Calculated properties

formula & symmetry & functional & magnetic moment per atom [μB/atom] \\
\hline
Ba$_{3}$PtO & Pnma & r2SCAN+rVV10 & 0.00 \\